Calculated properties

With LDA, we obtain for polar orthorhombic (Pca21) HfO2 with Ce on 12.5% of the cation sites, with the dopants filling adjacent cation planes in turn, normal to the polar phase's b axis (stress-free, Hf28Ce4O64 cell, lowest unconstrained path found for polarization reversal in 32 formula units) (remark: not checked against measurements) an energy barrier for polarization reversal of 49.6 meV per formula unit.

With LDA, we obtain for Ba-substituted polar orthorhombic HfO$_2$ with Ba on 3.12% of cation sites and 1.56% of the O sites vacant to compensate it (ε = +1% (biaxial), (001) film, Hf$_{31}$BaO$_{63}$ SQS supercell, uniform P reversal, oxygen moving across the cation planes via a Pbcm structure) (remark: not checked against measurements) an energy barrier for polarization reversal of 156.5 meV per formula unit, an E$_{reversed}$ − E$_{initial}$ (dopants fixed in place) of -0.1 meV per formula unit and a spontaneous polarization P$_s$ (half the switched charge along c) of 65.2 μC cm⁻².